r2SCAN+rVV10 gives a shorted capacitor of polar (Pca21) Hf0.5Zr0.5O2 (111) between Ru(0001) electrodes (6 cation planes thick, ordered alloy, hcp Ru strained to fit the film, abrupt single-domain model, polarization counted from cubic fluorite, with Al in place of all the outermost cations and 1/2 O removed for each outermost cation at its top interface, polarized away from the top interface, at the interface that the polarization points toward) (remark: not checked against measurements) a 2D density of Hf(film)···Ru(electrode) close contacts of 13.3 per nm², a min. contact length (film Hf to electrode Ru) of 2.99 Å and an average Hf–Ru contact length (Hf in the film, Ru in the electrode) of 3.30 Å.